Computed values

We ran BEEF-vdW on Ge3 In4 Pb1 Te4 in #6 (+1.5% biaxial strain in the (001) plane) and found that its energy relative to the unstrained cell is 2.990 meV/atom and its mean in-plane stress, positive in tension is 0.912 GPa.
We ran SevenNet-0 (machine-learned potential) on Cd3 Mg1 S1 Se3 in #156 (-1.5% biaxial strain in the (0001) plane) and found that its energy relative to the unstrained cell is 3.171 meV/atom and its mean in-plane stress, positive in tension is -1.209 GPa.
We ran MS2 on CuAu-ordered CuInS2 (+0.5% uniaxial strain along [110]) and found that its energy relative to the unstrained cell is 0.050 meV/atom and its uniaxial stress, positive in tension is 0.206 GPa.
When Ba2Ir3O8 in C2/m (+2.4% biaxial strain in the (001) plane) is calculated with PBEsol, the energy relative to the unstrained cell is 7.841 meV/atom and the mean in-plane stress, positive in tension is 3.653 GPa.
When C4 Cs1 Cu2 K1 in #123 (+0.5% biaxial strain in the (001) plane) is calculated with r2SCAN, the energy relative to the unstrained cell is 0.101 meV/atom and the mean in-plane stress, positive in tension is 0.202 GPa.
We ran PET-OMat-S (machine-learned potential) on Cd3 Mg1 Se1 Te3 in #156 (-1.2% biaxial strain in the (0001) plane) and found that its energy relative to the unstrained cell is 2.012 meV/atom and its mean in-plane stress, positive in tension is -0.804 GPa.
We ran PET-MAD-S 1.6 (machine-learned potential) on Mn2FeCo in Amm2 (-0.5% biaxial strain in the (001) plane) and found that its energy relative to the unstrained cell is 0.726 meV/atom and its mean in-plane stress, positive in tension is -2.367 GPa.
When Al2 Ga3 In1 N6 in #21 (-3% biaxial strain in the (001) plane, other dimensions held) is calculated with PET-OMAD-S (machine-learned potential), the energy relative to the unstrained cell is 27.33 meV/atom and the mean in-plane stress, positive in tension is -13.32 GPa.
We ran MACE-MPA-0 (machine-learned potential) on Bi2 Ge1 O5 in #36 (-1.2% uniaxial strain along [010]) and found that its energy relative to the unstrained cell is 0.652 meV/atom and its uniaxial stress, positive in tension is -1.142 GPa.
We ran PET-MAD-S 1.6 (machine-learned potential) on Ruddlesden-Popper Ba2SnO4 (+4.5% shear strain between [110] and [001]) and found that its energy relative to the unstrained cell is 5.163 meV/atom and its shear stress is 2.269 GPa.
When Cd1 Te1 in #136 (+1.12% shear strain between [001] and [110]) is calculated with bond-order (force field), the energy relative to the unstrained cell is 0.164 meV/atom and the shear stress is 0.124 GPa.
We ran r2SCAN on Cu2 Ge1 Te4 Zn1 in #40 (-0.75% uniaxial strain along [010]) and found that its energy relative to the unstrained cell is 0.368 meV/atom and its uniaxial stress, positive in tension is -0.552 GPa.
When Sr4In2Zn6Sn3Ge5 in Fmm2 (-0.75% biaxial strain in the (001) plane) is calculated with HSE06, the energy relative to the unstrained cell is 0.955 meV/atom and the mean in-plane stress, positive in tension is -0.899 GPa.
We ran MACE-MPA-0 (machine-learned potential) on Pb5 S2 Se1 Te2 in #107 (+2.4% biaxial strain in the (110) plane, other dimensions held) and found that its energy relative to the unstrained cell is 8.510 meV/atom and its mean in-plane stress, positive in tension is 1.651 GPa.
When Pb2 Si13 Sn1 in #111 (+2.4% biaxial strain in the (001) plane, other dimensions held) is calculated with r2SCAN, the energy relative to the unstrained cell is 14.12 meV/atom and the mean in-plane stress, positive in tension is 3.887 GPa.
When Bi3SbSe2Te4 in Pm (+2% biaxial strain in the (010) plane, other dimensions held) is calculated with GFN1-xTB (tight binding), the energy relative to the unstrained cell is 5.975 meV/atom and the mean in-plane stress, positive in tension is 1.417 GPa.
When Ag1 Al1 Cd2 Se4 in #8 (-3% uniaxial strain along [100]) is calculated with r2SCAN, the energy relative to the unstrained cell is 3.109 meV/atom and the uniaxial stress, positive in tension is -1.124 GPa.
When Co3 Mo2 Ru7 in #6 (+4.5% shear strain between [100] and [010]) is calculated with SevenNet-0 (machine-learned potential), the energy relative to the unstrained cell is 1.846 meV/atom and the shear stress is 1.154 GPa.
When Ba6 S1 Se3 Te2 in #12 (-0.8% biaxial strain in the (100) plane) is calculated with r2SCAN, the energy relative to the unstrained cell is 1.631 meV/atom and the mean in-plane stress, positive in tension is -0.778 GPa.
When palmierite-type Ba3Nb2O8 in R-3m (-0.5% biaxial strain in the (0001) plane) is calculated with PET-OMat-S+D3(BJ) (machine-learned potential), the energy relative to the unstrained cell is 0.253 meV/atom and the mean in-plane stress, positive in tension is -0.463 GPa.
We ran vdW-DF2 on antifluorite Mg2Ge in Fm-3m (+2% biaxial strain in the (111) plane) and found that its energy relative to the unstrained cell is 5.467 meV/atom and its mean in-plane stress, positive in tension is 1.876 GPa.
When La8 P4 S1 Se2 in #12 (-2.4% uniaxial strain along [010], other dimensions held) is calculated with MACE-MPA-0 (machine-learned potential), the energy relative to the unstrained cell is 7.961 meV/atom and the uniaxial stress, positive in tension is -3.815 GPa.
We ran SevenNet-l3i5 (machine-learned potential) on Cr1 O2 Sr1 in #123 (+1% biaxial strain in the (100) plane) and found that its energy relative to the unstrained cell is 1.718 meV/atom and its mean in-plane stress, positive in tension is 1.897 GPa.
We ran PBEsol on In5AlP5Sb in P3m1 (-1% uniaxial strain along [1-100]) and found that its energy relative to the unstrained cell is 0.498 meV/atom and its uniaxial stress, positive in tension is -0.716 GPa.